Simulation summary

Compound & Space group & System & Method & Remark & Result \\
\hline
Ga2AlB5N8 & Pm & - & r2SCAN & - & lattice constant a 4.859 Å; lattice constant b 2.772 Å; lattice constant c 9.220 Å \\
Ga3PAs2 & C2221 & - & r2SCAN & - & lattice constant a 5.594 Å; lattice constant b 16.77 Å; lattice constant c 5.593 Å \\
hexagonal gallium monotelluride & - & substitutional Mn impurity at the Ga site (Mn_Ga), 1 in 16 & r2SCAN+D3(BJ) & - & lattice constant a 4.092 Å; lattice constant c 16.79 Å; mean distance from the doped site to its 4 nearest neighbours 2.615 Å; change in volume per atom -0.131 % \\
OsOCl2 & Immm & F substituting for O, 1 in 9 & r2SCAN+D3(BJ) & - & lattice constant a 3.589 Å; lattice constant b 3.715 Å; lattice constant c 11.09 Å; mean distance from the doped site to its 2 nearest neighbours 1.971 Å; change in volume per atom 0.485 % \\
RbLiCrO4 & P63 & S substituting for O (5-fold site), 1 in 24 & r2SCAN & - & lattice constant a 5.405 Å; lattice constant c 9.423 Å; mean distance from the doped site to its nearest neighbour 2.082 Å; change in volume per atom 4.098 % \\
ordered Hf0.25Ti0.75O2 & Immm & - & r2SCAN & - & lattice constant a 6.051 Å; lattice constant b 6.560 Å; lattice constant c 6.613 Å \\
hexagonal perovskite Ba5Ta4O15 & - & substitutional Cu impurity at the Ta site (Cu_Ta) (3-fold site), 1 in 4 & r2SCAN & - & lattice constant a 5.728 Å; lattice constant c 11.85 Å; mean distance from the doped site to its 3 nearest neighbours 1.814 Å; change in volume per atom -2.427 % \\
intermetallic Fe3Pt4Cu & P4/mmm & - & PBEsol & - & lattice constant a 2.702 Å; lattice constant c 14.65 Å \\
magnesium tin oxide (MgSnO2) & Pmm2 & substitutional Ge impurity at the Sn site (Ge_Sn) (site 1 of 2), 1 in 6 & r2SCAN+rVV10 & - & lattice constant a 3.621 Å; lattice constant b 11.58 Å; lattice constant c 4.642 Å; mean distance from the doped site to its 4 nearest neighbours 2.139 Å; change in volume per atom -2.640 % \\
AcFBrI & - & Cl substituting for F in a sheet, 1 in 9 & r2SCAN & - & lattice constant a 4.482 Å; height between the outermost atoms 4.375 Å; mean distance from the doped site to its 3 nearest neighbours 2.870 Å; change in area per atom 2.982 % \\
stannite Cu2ZnGeSe4 & I-42m & Pb substituting for Zn, 1 in 4 & r2SCAN & - & lattice constant a 5.702 Å; lattice constant c 11.12 Å; mean distance from the doped site to its 4 nearest neighbours 2.859 Å; change in volume per atom 3.760 % \\
intermetallic Fe4CoPtNi2 & Pmm2 & substitutional Cr impurity at the Fe site (Cr_Fe) (next to 4 Co, 4 Fe, 2 Ni and 2 Pt), 1 in 16 & r2SCAN & doubtful: the cells may differ in a second way, such as a distortion that only some of them made, so their differences needn't come from the stated change & lattice constant a 3.509 Å; lattice constant b 3.745 Å; lattice constant c 7.330 Å; mean distance from the doped site to its 12 nearest neighbours 2.583 Å; change in volume per atom 0.273 % \\
MgCu2GeTe4 & I-42m & - & r2SCAN & - & lattice constant a 6.171 Å; lattice constant c 11.95 Å \\
intermetallic WNi12Zn3 & P4/mmm & - & r2SCAN & - & lattice constant a 3.555 Å; lattice constant c 14.12 Å \\
TaRe3S4Te4 & R3m & substitutional vanadium impurity at the Ta site, 1 in 4 & r2SCAN & - & lattice constant a 7.087 Å; lattice constant c 18.37 Å; mean distance from the doped site to its 3 nearest neighbours 2.252 Å; change in volume per atom -0.694 % \\
intermetallic TaVFe4 & F-43m & substitutional Mn impurity at the Fe site (Mn_Fe), 1 in 16 & PBEsol & doubtful & lattice constant a 6.574 Å; mean distance from the doped site to its 6 nearest neighbours 2.314 Å; change in volume per atom -0.064 % \\
strontium molybdenum fluoride (SrMoF6) & R-3 & substitutional In impurity at the Mo site (In_Mo), 1 in 4 & r2SCAN & - & lattice constant a 6.192 Å; lattice constant c 15.25 Å; mean distance from the doped site to its 6 nearest neighbours 2.081 Å; change in volume per atom 1.366 % \\
SrCaMgPSb & Cmc21 & - & r2SCAN & - & lattice constant a 4.427 Å; lattice constant b 16.83 Å; lattice constant c 7.703 Å \\
intermetallic V3Mo4 & I4/mmm & - & r2SCAN & - & lattice constant a 3.072 Å; lattice constant c 21.50 Å; density 8.786 g/cm³; mean distance to the nearest neighbour 2.655 Å; shortest distance between two atoms 2.646 Å \\
lithium barium calcium phosphide (Li2BaCaP2) & P-3m1 & substitutional Cs impurity at the Ba site (Cs_Ba), 1 in 4 & r2SCAN & - & lattice constant a 4.439 Å; lattice constant c 7.950 Å; mean distance from the doped site to its 14 nearest neighbours 3.649 Å; change in volume per atom 2.397 % \\
two-layer pseudowollastonite (monocalcium silicate) & - & substitutional Na impurity at the Ca site (Na_Ca) (site 1 of 2), 1 in 6 & r2SCAN & - & lattice constant a 11.86 Å; lattice constant b 6.867 Å; lattice constant c 10.51 Å; mean distance from the doped site to its 8 nearest neighbours 2.621 Å; change in volume per atom 0.777 % \\
Ag2Cu5 & R-3m & - & r2SCAN & - & lattice constant a 2.688 Å; lattice constant c 44.63 Å; density 9.514 g/cm³; mean distance to the nearest neighbour 2.554 Å; shortest distance between two atoms 2.500 Å \\
FePt5 & C2/m & Co substituting for Pt (site 2 of 3), 1 in 40 & r2SCAN & - & lattice constant a 12.01 Å; lattice constant b 2.757 Å; lattice constant c 5.539 Å \\
intermetallic La3ZnIn2 & P-3m1 & - & r2SCAN & - & lattice constant a 5.525 Å; lattice constant c 13.53 Å; density 6.607 g/cm³; mean distance to the nearest neighbour 3.338 Å; shortest distance between two atoms 3.309 Å \\